{"formula": "GaMg14Zn", "sg": "P-6m2", "case": "neutral Mg-site vacancy (next to 10 Mg and 2 Zn), 48-atom supercell, referenced to the pure elements", "xc": "r2SCAN", "remark": "doubtful", "defect formation energy [eV]": 0.68}
{"formula": "Au4Hf2Sn4Zr", "sg": "I-42m", "case": "neutral Au self-interstitial, 33-atom supercell, referenced to the pure elements", "xc": "PET-MAD-S 1.6 (machine-learned potential)", "defect formation energy [eV]": 0.46}